DFT results

## W2Mo2S7Se (P3m1, trigonal), -1% biaxial strain in the (0001) plane
PBE+D3(BJ) results
lattice parameter a: 3.134 Å
c: 24.46 Å
calculated density: 6.888 g/cc
average nearest-neighbour interatomic distance: 2.408 Å
shortest S nearest-neighbour distance: 2.387 Å
longest S–neighbour distance in the first coordination sphere: 2.404 Å

## GeSSe (P3m1, trigonal), +2% uniaxial strain along [11-20]
PBE+D3(BJ) results
lattice parameter a: 3.497 Å
c: 11.68 Å
calculated density: 4.862 g/cc
average nearest-neighbour interatomic distance: 2.482 Å
shortest S nearest-neighbour distance: 2.423 Å
longest S–neighbour distance in the first coordination sphere: 2.468 Å
observed: unstrained GeSSe (α): density 4 g/cm³

## LiScFe2O4 (P4/mmm, tetragonal), at 2 GPa
DFT (PBE) results
lattice parameter a: 3.742 Å
c: 5.731 Å
calculated density: 4.710 g/cc
average nearest-neighbour interatomic distance: 1.993 Å
shortest Fe nearest-neighbour distance: 1.872 Å
longest Fe–neighbour distance in the first coordination sphere: 1.872 Å

## Ge4S2SeTe (Pm, monoclinic), -2% uniaxial strain along [100]
rev-vdW-DF2 results
lattice parameter a: 4.363 Å
lattice parameter b: 3.896 Å
c: 11.06 Å
calculated density: 4.957 g/cc
average nearest-neighbour interatomic distance: 2.506 Å
shortest Se nearest-neighbour distance: 2.608 Å